DFT results

DFT (PBE) predicts that a two-dimensional (2D) nanosheet of MoNbS4 in No. 12 (1L) has a vacuum work function of 6.05 eV. DFT (PBEsol) predicts that the (010) surface of TiVO4 in Cmmm (6.5 Å film) has a vacuum work function of 5.19 eV. HSE06+D3(BJ)-ATM gives a (100) slab of VO2 (with a thickness of about 11 Å) (remark: doubtful: this k-mesh is coarse for a metal) a vacuum work function of 6.11 eV. DFT (LDA) predicts that the (110) facet of ordered Ta0.5Nb0.5Ru in No. 123 (slab thickness = 8.6 Å) has a vacuum work function of 4.57 eV. DFT (PBE) gives the (10-10) facet of RbC8 in No. 191 (slab thickness = 12.8 Å) a vacuum work function of 2.55 eV. DFT (PBEsol) gives the (10-10) surface of PdSe in P63/mmc (9.9 Å film) a vacuum work function of 5.23 eV. AM05 gives the (100) surface of Ni2GeSi in Pmn21 (8.5 Å film) a vacuum work function of 4.42 eV. DFT (PBE) predicts that the (10-10) surface of Pb2CGe in P63mc (10.7 Å film) has a vacuum work function of 4.29 eV. DFT (PBE) gives the (001) facet of delta-TiN (slab thickness = 8.4 Å) a vacuum work function of 2.73 eV. In experiments on TiN (Fm-3m), the work function is 3.74 eV (approximate value). DFT (PBEsol) gives a two-dimensional (2D) nanosheet of NbSe2 a vacuum work function of 4.96 eV. DFT (PBE) gives the (001) facet of K2NiF4-type RuBa2O4 (slab thickness = 20.4 Å) a vacuum work function of 1.99 eV. PBE+D3(BJ) gives a two-dimensional (2D) nanosheet of TiHfSe2Te2 in No. 10 (number of layers: 2) a vacuum work function of 4.96 eV.